Calculated properties

| Compound | Symmetry | System | Method | Remark | Result | lab value |
|---|---|---|---|---|---|---|
| diplatinum silicide (Pt2Si) | I4/mmm, No. 139 | - | DFT (r2SCAN) | - | calculated density 16.02 g/cm3; mean nearest-neighbor separation 2.512 Å; unit-cell parameter a 2.957 Å; lattice parameter c 9.913 Å; mean distance d_avg of the 12 nearest atoms from the Pt site 2.809 Å | density = 15.196 g/cm³ (α, ZrH2 type, at 34 at.% Si, X-ray density), a = 3.93, c = 5.92 Å (ZrH2 type) |
| Ag2 Si1 Te4 Zn1 | I-42m, No. 121 | - | PBEsol0 | - | calculated Eg 1.5 eV | - |
| As5 Sb1 Sr2 | Cm, No. 8 | - | DFT (r2SCAN) | - | maximum zone-centre vibrational frequency of the computational cell 239.8 1/cm; mixing energy relative to SrSb3 and SrAs3 in the C2/m structure 5.418 meV/atom | - |
| H1 Hf1 I1 O1 | R-3m, No. 166 | - | DFT (LDA) | - | V/N 15 Å³ per atom | - |
| Hf3 S3 Se1 Te2 | P31m, No. 157 | +1.12% shear strain between [11-20] and [0001] | rVV10 | without LO-TO splitting | highest Γ-point phonon frequency 276 1/cm | - |
| half-Heusler ScPtSb | - | - | DFT-PBEsol | - | arithmetic mean of the Voigt and Reuss shear moduli 59.10 GPa; VRH Young's modulus 153.3 GPa; single-crystal elastic constant C11 190.3 GPa; single-crystal elastic constant C12 93.39 GPa; single-crystal elastic constant C44 67.50 GPa; maximum zone-centre vibrational frequency of the computational cell 257.9 1/cm | - |
| IrRh3 | Pm-3m | - | DFT (r2SCAN) | - | λep 0.437; mean free path of electrons at 300 K 6.695 nm | - |
| Cu2 S1 Se1 Si1 Te2 Zn1 | Cm, No. 8 | - | DFT (r2SCAN) | - | calculated Eg 0.5 eV | - |